Simulation summary

PBEsol run on SrPdO2 (#123), on the lattice of BaPdO2 (remark: doubtful) finished: average DOS within approximately ±0.2 eV of the Fermi level = 0.608 states/eV per atom
PBE run on W2NbSi6 (#12) finished: average DOS within approximately ±0.2 eV of the Fermi level = 0.260 states/eV per atom
MS2 run on AgCuZn2 (P4/mmm) finished: average DOS within approximately ±0.2 eV of the Fermi level = 0.255 states/eV per atom, average band velocity magnitude at E_F = 11.98 10⁵ m/s
revTPSS run on NbNiSi (#216), at 6 GPa finished: average DOS within approximately ±0.2 eV of the Fermi level = 0.843 states/eV per atom, average band velocity magnitude at E_F = 3.379 10⁵ m/s
PBEsol run on VSiC2 (#186), -2.25% uniaxial strain along [1-100] finished: average DOS within approximately ±0.2 eV of the Fermi level = 0.496 states/eV per atom, strain energy per atom = 5.830 meV per atom, uniaxial stress (+ tensile, − compressive) = -7.609 GPa
PBE run on NbRh (P4/mmm) finished: average DOS within approximately ±0.2 eV of the Fermi level = 0.850 states/eV per atom, average band velocity magnitude at E_F = 5.898 10⁵ m/s
PBEsol run on CuCdSe2 (#160) finished: average DOS within approximately ±0.2 eV of the Fermi level = 0.559 states/eV per atom, average band velocity magnitude at E_F = 4.161 10⁵ m/s
PBE run on AuAg2In (#225) finished: average DOS within approximately ±0.2 eV of the Fermi level = 0.280 states/eV per atom, average band velocity magnitude at E_F = 12.85 10⁵ m/s, elastic stiffness c11 = 79.42 GPa, elastic stiffness c12 = 91.20 GPa, elastic stiffness c44 = 43.57 GPa
PBEsol run on PtNiSi (#216) finished: average DOS within approximately ±0.2 eV of the Fermi level = 0.597 states/eV per atom, average band velocity magnitude at E_F = 6.781 10⁵ m/s
LDA run on Pb4C3Ge (#8) finished: average DOS within approximately ±0.2 eV of the Fermi level = 0.359 states/eV per atom
PBE+SOC run on antifluorite Mg2Sn (Fm-3m), +1.5% shear strain between [001] and [110] finished: average DOS within approximately ±0.2 eV of the Fermi level = 0.097 states/eV per atom
r2SCAN run on SrHg4S5 (#166) finished: average DOS within approximately ±0.2 eV of the Fermi level = 0.228 states/eV per atom
PBE run on Mo2CB (R-3m) finished: average DOS within approximately ±0.2 eV of the Fermi level = 0.383 states/eV per atom, average band velocity magnitude at E_F = 3.993 10⁵ m/s
LDA run on SnWS2Te2 (#156) finished: average DOS within approximately ±0.2 eV of the Fermi level = 0.557 states/eV per atom
PBEsol run on MgVHg6 (#187) finished: average DOS within approximately ±0.2 eV of the Fermi level = 0.653 states/eV per atom, degree of spin polarisation around E_F = 39.51 %, maximum atom-resolved spin moment = 2.783 Bohr magnetons
PW91 run on Ru2FeNi (#12), +2.4% biaxial strain in the (001) plane, other dimensions held finished: average DOS within approximately ±0.2 eV of the Fermi level = 1.197 states/eV per atom, average band velocity magnitude at E_F = 3.449 10⁵ m/s, degree of spin polarisation around E_F = -3.24 %, maximum atom-resolved spin moment = 2.558 Bohr magnetons
PBE run on B2 CoTi (#221) finished: average DOS within approximately ±0.2 eV of the Fermi level = 0.893 states/eV per atom, average band velocity magnitude at E_F = 3.462 10⁵ m/s, degree of spin polarisation around E_F = 43.15 %, maximum atom-resolved spin moment = 0.942 Bohr magnetons
r2SCAN+rVV10 run on NiIn2O4 (#139) finished: average DOS within approximately ±0.2 eV of the Fermi level = 0.100 states/eV per atom, degree of spin polarisation around E_F = 27.39 %, maximum atom-resolved spin moment = 1.449 Bohr magnetons
r2SCAN run on WN (#186) finished: average DOS within approximately ±0.2 eV of the Fermi level = 0.669 states/eV per atom, average band velocity magnitude at E_F = 4.059 10⁵ m/s
RPBE run on PdCo3 (Cmmm) (remark: doubtful: the average over energy may be far from the value at the Fermi level itself, and can even change the other way) finished: average DOS within approximately ±0.2 eV of the Fermi level = 1.260 states/eV per atom
TPSS run on HfMoCN (#156), +3% biaxial strain in the (0001) plane, other dimensions held finished: average DOS within approximately ±0.2 eV of the Fermi level = 0.455 states/eV per atom, average band velocity magnitude at E_F = 3.702 10⁵ m/s
PBEsol run on IrCu2Al (#160), on the lattice of AgCu2Al finished: average DOS within approximately ±0.2 eV of the Fermi level = 0.507 states/eV per atom
PBE+D3(BJ) run on AgIn2Sn2 (#107) finished: average DOS within approximately ±0.2 eV of the Fermi level = 0.454 states/eV per atom
revTPSS run on rutile IrO2, -3% uniaxial strain along [001] finished: average DOS within approximately ±0.2 eV of the Fermi level = 0.471 states/eV per atom